optB86b-vdW gives Ge₆SiC (R3m, No. 160) (under uniaxial strain of +0.5% in the [0001] direction) a density of states within about 0.2 eV of the Fermi level of 0.073 states/eV per atom.
r2SCAN+rVV10 gives MnFe₂Co₃ (P4/mmm, No. 123) (+2.4% (110) biaxial strain, out-of-plane dimension fixed) a density of states within about 0.2 eV of the Fermi level of 0.246 states/eV per atom, a spin polarisation near the Fermi level of 18.87 %, a largest spin moment on one atom of 3.443 μB, an energy relative to the unstrained cell of 19.65 meV/atom and a mean in-plane stress, positive in tension of 10.76 GPa.